At the HSE06 on r²SCAN geometries level, a Zn atom (neighbours O at 1.85, 1.86 and 2.00 Å; nearest metal Zn at 2.87 Å; 4.52 Å from the defect) at an O vacancy holding one H (charge 0; as H on metal; the missing O was bonded to 1 Ga and 2 Zn; nearest metals Zn at 1.7 Å, Ga at 1.9 Å, Zn at 2.3 Å, Zn at 3.2 Å and Zn at 3.4 Å) in amorphous Ga-Zn oxide (Ga:Zn = 1:2) (remark: not checked against measurements; a learned potential made the glass; it may ionize in a larger cell; the isotropic part lacks core polarization; this form is never the stable one in HSE06) shows an isotropic ⁶⁷Zn hyperfine coupling of 18.2 MHz, a principal ⁶⁷Zn hyperfine value (smallest in size) of 17.9 MHz, a principal ⁶⁷Zn hyperfine value (middle in size) of 18.0 MHz and a principal ⁶⁷Zn hyperfine value (largest in size) of 18.9 MHz.